{"formula": "NbO5V", "sg": "Pmn2_1", "xc": "vdW-DF3-opt1", "calculated minimum direct energy gap [eV]": 1.952}